First-principles data

Q: What does DFT (r2SCAN) give for LiAu5Si (P4/mmm, no. 123)?
A: The formation energy is -0.2 eV per atom.

Task: estimate the DFT (r2SCAN) result for DySc2Ru2Ir (P4/mmm, no. 123).
Answer: formation energy -0.7 eV per atom

Task: estimate the r2SCAN+rVV10 result for Ge3SiS8 (C2).
Answer: formation energy -0.5 eV per atom

Q: What does DFT (r2SCAN) give for ordered Ga0.5Al0.5 (P-3m1, no. 164)?
A: The formation energy is 0.1 eV per atom.

Q: What does DFT (r2SCAN) give for Co5Be3GeSi (P4/nmm, no. 129)?
A: The formation energy is -0.3 eV per atom.

Task: estimate the DFT (r2SCAN) result for Ti3Nb2CN4 (R-3m, no. 166).
Answer: formation energy -1.5 eV per atom

Q: What does revTPSS give for Sc2TaC2N (P-3m1)?
A: The formation energy is -1.2 eV per atom.

Task: estimate the r2SCAN+U result for FeOF (Pmn21).
Answer: formation energy -2.1 eV per atom

Task: estimate the hybrid DFT (HSE06) result for SiC (P3m1).
Answer: formation energy -0.2 eV per atom
Measurements on SiC (phase not stated) find a formation enthalpy of -65.3 kJ/mol (298 K).

Q: What does DFT (r2SCAN) give for Be2Zn7As6 (P21)?
A: The formation energy is -0.2 eV per atom.

Q: What does DFT (r2SCAN) give for Hf6Ni5Sb8 (I-4, no. 82)?
A: The formation energy is -0.6 eV per atom.

Q: What does rev-vdW-DF2 give for BiSe (I4/mmm)?
A: The formation energy is -0.2 eV per atom.
Measurements on BiSe (P-3m1) find a formation enthalpy of -48.1 kJ/mol (298.15 K, direct synthesis calorimetry).